Computed values

r2SCAN run on SrAuGe (space group P-6m2, no. 187) finished: phonon-limited resistivity along the most conductive direction at room temperature = 24.29 uOhm cm
r2SCAN run on CaCo2Si2 (space group I4/mmm, no. 139) finished: phonon-limited resistivity along the most conductive direction at room temperature = 8.44 uOhm cm, ratio of the resistivity along the least conductive direction to that along the most conductive = 1.68, ρph(77 K) from Ziman's formula with r2SCAN = 1.06 uOhm cm, temperature coefficient of resistivity (TCR) due to electron-phonon scattering at room temperature, calculated with r2SCAN = 0.41 % per K, Drude relaxation time at room temperature (r2SCAN) = 24.9 fs, r2SCAN plasma frequency = 4.12 eV
PBEsol run on NiCuZn (space group Pmm2, no. 25) finished: phonon-limited resistivity along the most conductive direction at room temperature = 2.93 uOhm cm, ratio of the resistivity along the least conductive direction to that along the most conductive = 2.09, Ziman resistivity ρe-ph at T = 77 K = 0.64 uOhm cm, temperature coefficient of resistivity (TCR) due to electron-phonon scattering at room temperature = 0.365 % per K, electron mean free time in the Drude model at room temperature = 31.0 fs, Drude plasma frequency ωp from PBEsol = 6.06 eV
PBEsol run on KHf3N4 (space group R-3m, no. 166) finished: phonon-limited resistivity along the most conductive direction at room temperature = 85.67 uOhm cm, ratio of the resistivity along the least conductive direction to that along the most conductive = 30.97, Ziman resistivity ρe-ph at T = 77 K = 20.09 uOhm cm, temperature coefficient of resistivity (TCR) due to electron-phonon scattering at room temperature = 0.39 % per K, electron mean free time in the Drude model at room temperature = 3.8 fs, Drude plasma frequency ωp from PBEsol = 3.19 eV